## GeSi2 (No. 156), neutral Si vacancy (site 8 of 8), 48-atom supercell, Ge-rich conditions
vdW-DF-C09 results
remark: doubtful: it includes the strain energy of another functional's geometry
defect formation energy: 1.76 eV

## NaLaNi4Si2 (No. 187), neutral native Na interstitial, pure-element reservoirs, 32-atom supercell
PBEsol results
defect formation energy: 0.16 eV

## Pd2Ni3 (I4/mmm), neutral Ni vacancy (next to 4 Ni and 8 Pd), 25-atom cell, Pd-rich
PET-OMat-S (machine-learned potential) results
defect formation energy: 1.08 eV

## PtCoO2 (R-3m), neutral Pt-on-Co antisite, 28-atom cell, from the pure elements
PBEsol results
defect formation energy: 3.67 eV

## InGaN2 (P3m1), neutral N vacancy (site 4 of 8), 48-atom cell, from the pure elements
SCAN results
remark: doubtful: it includes the strain energy of another functional's geometry
defect formation energy: 1.86 eV

## bcc niobium, neutral native Nb interstitial, pure-element reservoirs, 32-atom supercell
GFN1-xTB (tight binding) results
defect formation energy: 4.44 eV

## Lu2Pd2Pb (No. 127), neutral Lu vacancy, pure-element reservoirs, 30-atom supercell
PBEsol results
remark: doubtful
defect formation energy: 3.16 eV

## MoSeTe (No. 186), neutral native Mo interstitial, pure-element reservoirs, 24-atom supercell
MACE-MPA-0 (machine-learned potential) results
remark: doubtful: it includes the strain energy of another functional's geometry
defect formation energy: 2.28 eV

## LaRu2Si2 (I4/mmm), neutral Ru vacancy, 25-atom cell, from the pure elements
PBE results
defect formation energy: 2.50 eV

## GaAl2PAs2 (No. 6), neutral native P interstitial, pure-element reservoirs, 24-atom supercell
vdW-DF results
remark: doubtful: it includes the strain energy of another functional's geometry
defect formation energy: 3.88 eV

## ZrPtSi (No. 62), neutral antisite Pt on the Zr sublattice, pure-element reservoirs, 24-atom supercell
PBE results
defect formation energy: 2.56 eV

## HfSiC2 (No. 186), neutral antisite Si on the C sublattice (next to 1 Hf and 3 Si), pure-element reservoirs, 32-atom supercell
PET-OMat-S (machine-learned potential) results
defect formation energy: 0.34 eV